Simulation summary

When a surface Ir atom (bonded to H and 9 Ir; 1.2 Å below the adsorbate-free surface's top heavy atom) beside intact adsorbed SiHMe3 on Ir(111) with one fcc-bound O atom per four top-layer Ir atoms (2×2 periodicity) (areal coverage of 0.98 per square nanometer) is calculated with r2SCAN ΔSCF on r2SCAN+rVV10 geometries (remark: its lab check passed, but had no case like this; at best metastable, as a reacted form is lower), the EB(Ir 4f7/2) (EF = 0, calibrated to one experimental line) is 60.47 eV, the iridium 4f7/2 core-electron binding energy shift (ΔCEBE) from the same level in the substrate is -0.34 eV, the Ir 4f7/2 initial-state shift vs. the substrate line is -0.47 eV and the final-state relaxation term in BE(Ir 4f7/2) − BE(substrate Ir 4f7/2) is 0.13 eV.
We ran r2SCAN ΔSCF on r2SCAN+rVV10 geometries on a C atom (in C8H24N4Ta; bonded to 3 H and N; one of 8 alike) of reacted Ta(NMe2)5 (split into C8H24N4Ta (on Ru) and C2H6N (on Ru)) on clean Ru(0001) surface (areal coverage of 0.99 per square nanometer) (remark: not checked against measurements; other products may be lower) and found that its C 1s CLS vs. C bonded to 3 H and N in gaseous pentakis(dimethylamido)tantalum(V), aligned to the vacuum level by adding the adsorbate-free slab's work function is 0.17 eV, its initial-state part of the C 1s shift (relative to C bonded to 3 H and N in gaseous Ta(NMe2)5, after adding the adsorbate-free surface's work function) is 2.21 eV and its final-state (screening) part of the C 1s shift (relative to C bonded to 3 H and N in gaseous Ta(NMe2)5, after adding the adsorbate-free surface's work function) is -2.04 eV.